DFT results

bare bixbyite In₂O₃(111) surface, reaction In* + 3 Hdmae(g) → In vacancy holding 3 H + In(dmae)3(g) (dmae = 2-dimethylaminoethoxide) at a top In atom (originally bonded to 5 O), 1.78 nm² cell / rev-vdW-DF2//r2SCAN+rVV10 (remark: r2SCAN+rVV10 missed its lab check on which materials etch; the last uptake includes an O atom's return to its site) / energy of the overall reaction per atom removed -0.23 eV
monoclinic HfO₂, nearest-neighbor Y_Hf–Vac_O pair, charge 0, spin 1/2, on the O site with 3 Hf at a mean 2.08 Å, about C1 symmetry, nucleus: Hf with 6 O at 2.03 to 2.22 Å, with the most spin / PBEsol on HSE06 geometries / net unpaired spin inside the atomic Voronoi polyhedron 0.278 electrons